## CsCl-type VFe
hybrid DFT (HSE06) results
remark: doubtful
density of states within about 0.2 eV of the Fermi energy: 0.379 states/eV per atom
spin polarisation of the electronic states near the Fermi level: 25.66 %
maximum local spin moment: 3.126 Bohr magnetons
observed: ordered moment 0.91 μB (for Fe, ordered alloy, average Fe moment)

## RhCo4 (space group #87), -1% isotropic strain within the (001) plane
WC results
net magnetization: 1.5 Bohr magnetons per atom

## AuYO2 (space group #166)
DFT (r2SCAN) results
ε(0): 11

## Ta4Nb4MnFe (space group Cmmm), +2.4% uniaxial strain along [010]
hybrid DFT (HSE06) results
computed Eg: 0.0 eV

## CaInGe (space group C2/m)
optB86b-vdW results
remark: doubtful: it includes the strain energy of another functional's geometry
heat of formation: -0.5 eV per atom

## Sc2Ba2O5 (space group #12)
hybrid DFT (HSE06) results
electron effective mass m*: 0.95 mₑ

## IrCoYGe2 (space group #119)
DFT (PBEsol) results
C33: 253.8 GPa
C44: 83.31 GPa
νH: 0.281
longitudinal sound speed in the polycrystalline material: 5.128 km/s
transverse acoustic velocity vT in polycrystalline form: 2.832 km/s
θD^el: 370.2 K

## SnHf2SSe5 (space group #8)
r2SCAN+rVV10 results
electron effective mass m*: 0.43 mₑ